| compound | symmetry | theory | result |
|---|---|---|---|
| cubic Y₄IrAg | No. 216 | r2SCAN | shear modulus μ 24.7 GPa; elastic modulus (E) 65.8 GPa; lateral contraction ratio ν 0.33; D_calc 7.05 g cm⁻³; bulk modulus 64.4 GPa; universal anisotropy index A^U 0.05 |
| tetragonal La₃Ag₂Zn | No. 123 | r2SCAN | unscreened Drude plasma frequency ħω_p 3.94 eV; lowest bare plasma energy over all polarisations 3.06 eV; lowest plasmon excitation energy 11.29 eV; quasi-static Q_LSPR (−ε1/ε2) at 633 nm 0.32; solar energy absorption of an opaque layer 39 %; daylight transmittance of a 10 nm film 30 % |